Crystal & Case & Method & Remark & Height above the topmost non-hydrogen atom of the adsorbate-free surface [angstrom] \\
\hline
clean InAs(110) & F atom (in F5W; bonded to W; F-W 1.89 Å) of the adsorbed product of the step WF6 → WF5* + F*, surface coverage 0.64 nm⁻² & r2SCAN+rVV10 & the product may have lower forms & 2.8 \\
fluorinated wurtzite ZnO(101̄0) with 11.9 F per nm² & Cl atom (in AlCl2; bonded to Al; Cl-Al 2.08 Å) of reacted AlCl3 (split into AlCl2 (on F and O) and Cl (on Zn)), surface coverage 0.75 nm⁻² & r2SCAN+rVV10 & the surface is metastable, as it has a lower form; other products may be lower & 1.6 \\
bare (1̄11) surface of monoclinic ZrO₂ & Cl atom (bonded to Mo; Cl-Mo 2.29 Å) of intact adsorbed MoOCl4, surface coverage 0.75 nm⁻² & r2SCAN+rVV10 & partly dissociated, with a bond stretched by over 18% & 4.0 \\
bare β-Si3N4(0001) & N atom (in C8H19N2Si; bonded to C and Si, and to Si of the surface; N-C 1.49 Å, N-Si 1.75 Å, N-surface Si 1.71 Å) of reacted SiH2(NHtBu)2 (split into C8H19N2Si (on N and Si), H (on Si) and 2 × H (on N)), coverage 0.67 per nm² & r2SCAN+rVV10 & the surface is metastable, as it has a lower form; other products may be lower & 1.3 \\
Si₀.₅Ge₀.₅(100)-(2×1) with the dangling bond of every dimer atom saturated by one H & Cl atom (bonded to Ta; Cl-Ta 2.26 Å) of intact adsorbed TaCl5, surface coverage 0.82 nm⁻² & r2SCAN+rVV10 & one random arrangement of the alloy & 5.3 \\
clean AlN(101̄0) & O atom (bonded to C, and to Al of the surface; O-C 1.33 Å, O-surface Al 1.77 Å; one of 2 alike) of intact adsorbed W(CO)6, surface coverage 1.08 nm⁻² & r2SCAN+rVV10 & at best metastable, as a reacted form is lower; a bond of the surface opens & 1.5 \\
clean Ru(0001) surface & C atom (bonded to H, 2 C and Ru; one of 5 alike) of intact adsorbed (benzene)(1,3-cyclohexadiene)ruthenium, surface coverage 0.99 nm⁻² & r2SCAN+rVV10 & partly dissociated, with a bond stretched by over 18% & 3.7 \\
clean Ir(111) surface & C atom (in C8H20N2Si; bonded to N and 3 C; C-N 1.51 Å, C-C 1.52 to 1.53 Å) of reacted SiH2(NHtBu)2 (split into C8H20N2Si (on Ir) and 2 × H (on Ir)), surface coverage 0.63 nm⁻² & r2SCAN+rVV10 & other products may be lower & 3.4 \\